Crystal, System, Theory, Result
gaseous Hf(NMe2)(OEt), name: (dimethylamido)(ethoxo)hafnium, ωB97M-V//ωB97X-D3(BJ), change in cation energy upon geometry optimization from the neutral structure -0.33 eV
gaseous GeH3(NHtBu), name: (tert-butylamino)germane, ωB97M-V//ωB97X-D3(BJ), change in cation energy upon geometry optimization from the neutral structure -0.56 eV
gaseous GeF2I2, name: difluorodiiodogermane, ωB97M-V//ωB97X-D3(BJ), change in cation energy upon geometry optimization from the neutral structure -0.38 eV; energy change of the anion on relaxation from the neutral geometry -1.27 eV
gaseous PMe2(NHMe), name: dimethyl(methylamino)phosphine, ωB97M-V//ωB97X-D3(BJ), change in cation energy upon geometry optimization from the neutral structure -1.22 eV